Computed values

crystal, space group, system, method, remark, ΔH_f [eV/atom]
WMoSeS3, P3m1, -, LDA, doubtful: it includes the strain energy of another functional's geometry, -0.9
orthorhombic Sn3ZnO4, Pmm2, "free-standing 2D crystal, 1 layer thick", LDA, doubtful: it includes the strain energy of another functional's geometry, -1.3